* triclinic MnSb2F12 [P-1, no. 2]: r2SCAN+U+rVV10 average electron effective mass 0.76 m0
* monoclinic TlSr2YBr8 [P2/m, no. 10]: r2SCAN+rVV10 average electron effective mass 7.00 m0